DFT results

alpha-GaN, complex of an As dopant on a N site and an As dopant on a N site (AsN–AsN), spin-polarized, total moment 0 μB at charge state +2 and 1 μB at charge state +1; HSE06 (remark: such barriers missed their lab check, and real ones can be far lower); classical electron capture barrier at charge +2 from the configuration coordinate diagram 0.39 eV; Marcus barrier for electron capture in charge state +2 0.37 eV; classical h⁺ capture barrier (CCD curve crossing, q_initial = +1) 0.05 eV; Marcus barrier for valence-band hole capture by the +1 charge state 0.02 eV
low quartz (O2Si), complex of a Si vacancy and a H interstitial (V_Si–H_i), magnetic moment 1 μB in charge state 0 and 0 μB in charge state -1, metastable configuration in charge states 0 and -1; DD-r2SCAN (remark: from an extrapolated curve; such barriers missed their lab check, and real ones can be far lower); classical h⁺ capture barrier (CCD curve crossing, q_initial = -1) 1.57 eV